Computed values

Ca2 Na1 O4 Y1 (space group I4̄m2), temperature: 300
functional: Boltzmann equation in PET-MAD, on a structure that the potential relaxed and DFT didn't
relative weight of the Wigner coherence term in κ_lat at room temperature (BTE with an ML interatomic potential): 4.04 %
four-phonon scattering fraction for heat-carrying phonons at room temperature (BTE, MLIP): 9.0 %
phonon mean free path at 50% cumulative lattice thermal conductivity at room temperature (BTE, machine-learning potential): 83.0 nm
a-axis lattice thermal conductivity at room temperature (BTE, machine-learned potential): 10.53 W m⁻¹ K⁻¹
lattice contribution to the thermal conductivity along b at room temperature (Boltzmann transport, ML interatomic potential): 10.53 W m⁻¹ K⁻¹
c-axis lattice thermal conductivity at room temperature from the Boltzmann transport equation with a machine-learned potential: 8.43 W m⁻¹ K⁻¹

Al2 Bi3 Ge2 K1 O24 Te4 (space group P3̄), temperature: 300
functional: Boltzmann equation in PET-MAD, on a structure that the potential relaxed and DFT didn't
relative weight of the Wigner coherence term in κ_lat at room temperature (BTE with an ML interatomic potential): 13.19 %
four-phonon scattering fraction for heat-carrying phonons at room temperature (BTE, MLIP): 5.3 %
phonon mean free path at 50% cumulative lattice thermal conductivity at room temperature (BTE, machine-learning potential): 12.1 nm
a-axis lattice thermal conductivity at room temperature (BTE, machine-learned potential): 4.26 W m⁻¹ K⁻¹
lattice contribution to the thermal conductivity along b at room temperature (Boltzmann transport, ML interatomic potential): 4.26 W m⁻¹ K⁻¹
c-axis lattice thermal conductivity at room temperature from the Boltzmann transport equation with a machine-learned potential: 0.78 W m⁻¹ K⁻¹

Hg1 Mn2 O9 Sr4 (space group P321), temperature: 300
functional: Boltzmann equation in PET-OMat, on a structure that the potential relaxed and DFT didn't
relative weight of the Wigner coherence term in κ_lat at room temperature (BTE with an ML interatomic potential): 38.58 %
four-phonon scattering fraction for heat-carrying phonons at room temperature (BTE, MLIP): 8.9 %
phonon mean free path at 50% cumulative lattice thermal conductivity at room temperature (BTE, machine-learning potential): 7.6 nm
a-axis lattice thermal conductivity at room temperature (BTE, machine-learned potential): 0.95 W m⁻¹ K⁻¹
lattice contribution to the thermal conductivity along b at room temperature (Boltzmann transport, ML interatomic potential): 0.95 W m⁻¹ K⁻¹
c-axis lattice thermal conductivity at room temperature from the Boltzmann transport equation with a machine-learned potential: 2.24 W m⁻¹ K⁻¹

ZrSn2O6 (space group P42/mnm), temperature: 300
functional: Boltzmann equation in PET-MAD, on a structure that the potential relaxed and DFT didn't
relative weight of the Wigner coherence term in κ_lat at room temperature (BTE with an ML interatomic potential): 2.00 %
four-phonon scattering fraction for heat-carrying phonons at room temperature (BTE, MLIP): 4.0 %
phonon mean free path at 50% cumulative lattice thermal conductivity at room temperature (BTE, machine-learning potential): 68.2 nm
a-axis lattice thermal conductivity at room temperature (BTE, machine-learned potential): 24.57 W m⁻¹ K⁻¹
lattice contribution to the thermal conductivity along b at room temperature (Boltzmann transport, ML interatomic potential): 24.57 W m⁻¹ K⁻¹
c-axis lattice thermal conductivity at room temperature from the Boltzmann transport equation with a machine-learned potential: 28.14 W m⁻¹ K⁻¹

Cu3 O4 (space group P2₁/c), temperature: 300
functional: Boltzmann equation in PET-MAD, on a structure that the potential relaxed and DFT didn't
relative weight of the Wigner coherence term in κ_lat at room temperature (BTE with an ML interatomic potential): 0.35 %
four-phonon scattering fraction for heat-carrying phonons at room temperature (BTE, MLIP): 4.4 %
phonon mean free path at 50% cumulative lattice thermal conductivity at room temperature (BTE, machine-learning potential): 82.4 nm
a-axis lattice thermal conductivity at room temperature (BTE, machine-learned potential): 35.97 W m⁻¹ K⁻¹
lattice contribution to the thermal conductivity along b at room temperature (Boltzmann transport, ML interatomic potential): 32.28 W m⁻¹ K⁻¹
c-axis lattice thermal conductivity at room temperature from the Boltzmann transport equation with a machine-learned potential: 79.71 W m⁻¹ K⁻¹

PtHf2O6 (space group P42/mnm), temperature: 300
functional: Boltzmann equation in PET-MAD, on a structure that the potential relaxed and DFT didn't
relative weight of the Wigner coherence term in κ_lat at room temperature (BTE with an ML interatomic potential): 2.95 %
four-phonon scattering fraction for heat-carrying phonons at room temperature (BTE, MLIP): 5.6 %
phonon mean free path at 50% cumulative lattice thermal conductivity at room temperature (BTE, machine-learning potential): 61.9 nm
a-axis lattice thermal conductivity at room temperature (BTE, machine-learned potential): 17.02 W m⁻¹ K⁻¹
lattice contribution to the thermal conductivity along b at room temperature (Boltzmann transport, ML interatomic potential): 17.02 W m⁻¹ K⁻¹
c-axis lattice thermal conductivity at room temperature from the Boltzmann transport equation with a machine-learned potential: 18.17 W m⁻¹ K⁻¹

Ba1 Mg1 O6 Te2 (space group Pnma), temperature: 300
functional: Boltzmann equation in PET-MAD, on a structure that the potential relaxed and DFT didn't
relative weight of the Wigner coherence term in κ_lat at room temperature (BTE with an ML interatomic potential): 19.00 %
four-phonon scattering fraction for heat-carrying phonons at room temperature (BTE, MLIP): 10.0 %
phonon mean free path at 50% cumulative lattice thermal conductivity at room temperature (BTE, machine-learning potential): 23.5 nm
a-axis lattice thermal conductivity at room temperature (BTE, machine-learned potential): 1.51 W m⁻¹ K⁻¹
lattice contribution to the thermal conductivity along b at room temperature (Boltzmann transport, ML interatomic potential): 2.36 W m⁻¹ K⁻¹
c-axis lattice thermal conductivity at room temperature from the Boltzmann transport equation with a machine-learned potential: 1.38 W m⁻¹ K⁻¹

Bi1 Hf2 K1 Ni2 Sb2 (space group P3m1), temperature: 300
functional: Boltzmann equation in PET-MAD, on a structure that the potential relaxed and DFT didn't
relative weight of the Wigner coherence term in κ_lat at room temperature (BTE with an ML interatomic potential): 2.00 %
four-phonon scattering fraction for heat-carrying phonons at room temperature (BTE, MLIP): 6.0 %
phonon mean free path at 50% cumulative lattice thermal conductivity at room temperature (BTE, machine-learning potential): 27.9 nm
a-axis lattice thermal conductivity at room temperature (BTE, machine-learned potential): 4.74 W m⁻¹ K⁻¹
lattice contribution to the thermal conductivity along b at room temperature (Boltzmann transport, ML interatomic potential): 4.74 W m⁻¹ K⁻¹
c-axis lattice thermal conductivity at room temperature from the Boltzmann transport equation with a machine-learned potential: 0.81 W m⁻¹ K⁻¹